Within hybrid DFT (HSE06), PbNi6Ti [P4/mmm, no. 123] (on the lattice of TiNi6Ge) is found to have an electronic density of states near the Fermi level (within about 0.2 eV) of 0.162 states/eV per atom, a Voigt–Reuss–Hill shear modulus of 118.7 GPa, a Hill Young's modulus EH of 312.8 GPa, a c11 of 404.1 GPa, a c12 of 225.8 GPa and a c13 of 230.9 GPa.
AgNiAs [F-43m, no. 216] was studied in AM05, where its electronic density of states near the Fermi level (within about 0.2 eV) equals 0.620 states/eV per atom and its average Fermi velocity equals 5.928 10⁵ m/s.
Nb3TeS5 [P31m, no. 157] was studied in HSE06+D3(BJ), where its electronic density of states near the Fermi level (within about 0.2 eV) equals 0.430 states/eV per atom.
Within DFT-PBEsol, La3MgO [Pm-3m, no. 221] is found to have an electronic density of states near the Fermi level (within about 0.2 eV) of 0.769 states/eV per atom, a Voigt–Reuss–Hill shear modulus of 34.33 GPa, a Hill Young's modulus EH of 86.78 GPa, a c11 of 108.6 GPa, a c12 of 37.56 GPa and a c44 of 33.57 GPa.
Pt2TiS3Se3 [P3m1, no. 156] (-0.8% biaxial strain in the (0001) plane) was studied in rev-vdW-DF2, where its electronic density of states near the Fermi level (within about 0.2 eV) equals 0.170 states/eV per atom, its E(ε) − E(0) equals 1.244 meV/atom and its average in-plane stress (tensile positive) equals -1.196 GPa.
Within DFT (r2SCAN), CuMoHf6 [Pmmm, no. 47] (on the lattice of Ti6MoCu) is found to have an electronic density of states near the Fermi level (within about 0.2 eV) of 0.784 states/eV per atom, a Voigt–Reuss–Hill shear modulus of 82.16 GPa, a Hill Young's modulus EH of 221.4 GPa, a νH of 0.347, a vL (polycrystal) of 4.705 km/s and a vt (polycrystal) of 2.275 km/s.
Within DFT (r2SCAN), ordered Hf0.5Ti0.5As0.5Sb0.5 [P6_3mc, no. 186] is found to have an electronic density of states near the Fermi level (within about 0.2 eV) of 0.625 states/eV per atom, a Voigt–Reuss–Hill shear modulus of 57.28 GPa, a Hill Young's modulus EH of 145.0 GPa, a c11 of 148.6 GPa, a c12 of 59.86 GPa and a c13 of 87.90 GPa.
AlAu6 [R-3, no. 148] (at 10 GPa) was studied in DFT (r2SCAN), where its electronic density of states near the Fermi level (within about 0.2 eV) equals 0.294 states/eV per atom.
Within hybrid DFT (HSE06), Y3AsS [P2_1/m, no. 11] (on the lattice of Sc3AsS) is found to have an electronic density of states near the Fermi level (within about 0.2 eV) of 0.446 states/eV per atom.
Within DFT (r2SCAN), Mo4V5 [P-3m1, no. 164] is found to have an electronic density of states near the Fermi level (within about 0.2 eV) of 0.868 states/eV per atom.
Within vdW-DF-cx, Sc2YAs3 [I4/mmm, no. 139] (on the lattice of YSc2Sb3) is found to have an electronic density of states near the Fermi level (within about 0.2 eV) of 0.110 states/eV per atom.
Ag3Ge [P6_3/mmc, no. 194] was studied in AM05, where its electronic density of states near the Fermi level (within about 0.2 eV) equals 0.273 states/eV per atom.